Computed values

formula & system & theory & remark & average Bader charge per cation in cation layer 1 from each surface, both sides averaged [e] & average Bader charge per cation in cation layer 2 from each surface, both sides averaged [e] & average Bader charge per cation in cation layer 3 from each surface, both sides averaged [e] & average Bader charge per cation in cation layer 4 from each surface, both sides averaged [e] \\
\hline
a free-standing (110) film of 8 cation layers cut from tetragonal (P42/nmc) HfO2 & indexed on a 3.6 × 3.6 × 5.2 Å cell, with 2 H2O taken up on each face per 26 Å² cell & r2SCAN+rVV10 & not checked against measurements; it may have no barrier to the lower form; only metastable & 2.70 & 2.66 & 2.67 & 2.67 \\